Calculated properties

## Cd3Zn4SSe6 [Cm, No. 8], [010] axis strained uniaxially by +0.75%
r2SCAN meta-GGA results
mean electron mass: 0.12 m_e

## Hf2FeIr3 [Cmmm, No. 65], [001] axis strained uniaxially by +0.75%
SevenNet-l3i5 (machine-learned potential) results
energy relative to the unstrained cell: 0.411 meV/atom
uniaxial stress, positive in tension: 1.101 GPa

## Sn6Pb5Si5 [P3m1, No. 156]
HSE06 hybrid DFT results
remark: doubtful: it includes the strain energy of another functional's geometry
energy of formation: 0.31 eV/atom

## Ba2MgSO6 [Fm-3m, No. 225], lattice parameters set to Sr2MgSO6 values
HSE06@PBE results
calculated smallest direct gap: 4.287 eV

## Co10NiPtAl4 [Imm2], -4.5% uniaxial strain along [100]
WC results
net moment: 0.80 μB/atom

## Nb2VN3 [Cm], +2.4% uniaxial strain along [100]
DFT (PBEsol) results
density of states within about 0.4 eV of the Fermi level: 0.294 states/eV per atom
energy relative to the unstrained cell: 9.148 meV/atom
uniaxial stress, positive in tension: 12.48 GPa

## Ti2VPtN [P4/mmm, No. 123], under biaxial strain of -0.5% in the (110) plane
OFR2 results
density of states within about 0.2 eV of the Fermi level: 0.607 states/eV per atom
energy relative to the unstrained cell: 0.974 meV/atom
mean in-plane stress, positive in tension: -2.301 GPa

## C8H20Cu2I2N4S4 [P-1], at 2 GPa
DD-RSH-CAM results
calculated band gap: 4.54 eV

## Cu2BiSbS2Cl4 [Amm2, No. 38]
DFT (PBEsol) results
remark: doubtful
hole mass (harmonic mean over directions): 1.023 m_e

## ScInAl2O6 [P-3m1, No. 164]
DFT-LDA results
hole mass (harmonic mean over directions): 1.531 m_e

## Cu2Sn3GeTe6 [C2/m, No. 12]
DFT (PBEsol) results
energy of formation: -0.13 eV/atom

## Sc3Hf2TaRu6 [Cmmm, No. 65]
r2SCAN+rVV10 results
density of states within about 0.4 eV of the Fermi level: 0.329 states/eV per atom